DFT results

According to GGA-PBEsol, Li2Mg2SbP (P4mm, tetragonal) has a mean atomic volume of 21.1 Å³/atom.
At the r²SCAN+rVV10 level, PtO2 (P-3m1) (on the lattice of NiO2) shows a calculated smallest direct gap of 1.906 eV.
At the GGA-PBEsol level, InSb (under uniaxial strain of +1% in the [110] direction) shows a lowest zone-centre optic mode frequency (negative when imaginary) of 171.8 cm-1, an orientation-averaged phonon thermal conductivity at 300 K of 13.63 W/m·K and a mean κ_lat of the monoisotopic crystal at T = 300 K of 13.71 W/m·K. In the lab, unstrained InSb (sphalerite, F-43m) shows a thermal conductivity of 16 W/(m K) (300 K).
At the MACE-MPA-0 (machine-learned potential) level, AgCu4Sn (F-43m, cubic) shows an enthalpy of formation of 0.03 eV per atom.